DFT results

When Np2Ir3Zn (R-3m) is calculated with r2SCAN, the average QTAIM charge of Np is 1.34 e, the average QTAIM charge of Ir is -0.99 e and the average QTAIM charge of Zn is 0.29 e.
We ran r²SCAN+U on Cs2KUF8 (I-4m2) and found that its average QTAIM charge of Cs is 0.93 e, its average QTAIM charge of K is 0.92 e, its average QTAIM charge of U is 3.19 e and its average QTAIM charge of F is -0.75 e.
We ran r2SCAN on YNiCu2Zn (Imm2) and found that its average QTAIM charge of Y is 1.73 e, its average QTAIM charge of Ni is -0.78 e, its average QTAIM charge of Cu is -0.46 e and its average QTAIM charge of Zn is -0.03 e.
When YZrZn10 (Pmmm) is calculated with r2SCAN, the average QTAIM charge of Y is 1.65 e, the average QTAIM charge of Zr is 1.43 e and the average QTAIM charge of Zn is -0.31 e.